Simulation summary

Within HSE06, tetragonal SnMoS₄ (tin molybdenum sulfide) (space group #109) (remark: doubtful: it includes the strain energy of another functional's geometry) is found to have a formation enthalpy of -0.31 eV per atom.
Within r²SCAN, orthorhombic Sc₃BiSe₂ (scandium bismuth selenide) (space group #71) is found to have a formation enthalpy of -1.45 eV per atom.